We ran strained cells' stresses (r²SCAN) on Zn₃TeS₂ (Cc) and found that its longitudinal modulus M passed to AMSET is 109 GPa.

When Ti3TaAl2C2 (P3m1) is calculated with DFT (r2SCAN), the formation energy per atom is -0.8 eV per atom.

We ran DFT (r2SCAN) on Y₂SiSe (I4₁/amd) and found that its calculated bandgap energy is 0.0 eV.

We ran G0W0@r²SCAN on RbCd₄As₃ (R-3m) and found that its reduction in band dispersion at E_F by G₀W₀ corrections to r²SCAN is -14 %, its r2SCAN+G0W0 occupied QP bandwidth is 5.63 eV and its quasiparticle renormalization factor Z at E_F from G₀W₀ on top of r²SCAN is 0.718.

We ran r²SCAN+U on Cd₂Pt₃O₈ (C2/m) and found that its theoretical density is 9.34 g cm⁻³ and its formation energy ΔE_cp relative to the most competing phases is 27 meV atom⁻¹.

When ScTiGe₄ (Amm2) is calculated with r²SCAN with the coupling to phonons, the linear specific heat coefficient γ_el (r2SCAN, incl. any SOC correction) is 5.82 mJ/(mol K²).

We ran HSE06, on the structure from r²SCAN+rVV10 on chalcopyrite MgSnAs2 (I-42d) and found that its electronic contribution to the relative permittivity at the HSE06 level is 9.23.

When cubic spinel cadmium indium oxide is calculated with Boltzmann equation in the hybrid HSE06, the relative weight of the Wigner coherence term in κ_lat at 300 K (BTE with the HSE06 hybrid functional) is 3.07 %, the κ_L,max/κ_L,min at 300 K (HSE06, BTE) is 1.00, the lowest principal lattice thermal conductivity κ_lat at T = 300 K with the HSE06 hybrid functional is 17.2 W m-1 K-1, the average phonon linewidth-to-frequency ratio at 300 K from the Boltzmann transport equation with HSE06 is 1.56 % and the direction-averaged lattice thermal conductivity κ_lat at 300 K from the HSE06 phonon BTE is 17.23 W m-1 K-1.

When Hf₃GeC (Cmcm) is calculated with DFT (r2SCAN), the net spin moment is 0.0 μ_B/atom.

We ran DFT (r2SCAN) on ordered FeGa₀.₂Al₀.₈ (P4/mmm) and found that its formation energy per atom is -0.2 eV per atom.

When In₃Se₂ (R-3m) is calculated with r²SCAN+rVV10, the theoretical density is 6.34 g cm⁻³, the formation energy ΔE_cp relative to the most competing phases is 40 meV atom⁻¹, the crystal binding energy relative to isolated atoms is 3.15 eV per atom and the Fermi-level density of states is 0.23 per eV per atom.

We ran r²SCAN+U on CuZnW₂O₈ (P1) and found that its r2SCAN+U BTE phonon MFP at 50% thermal conductivity accumulation at 300 K is 21.1 nm and its r2SCAN+U BTE 4ph share of heat-carrying phonon scattering at T = 300 K is 9.6 %.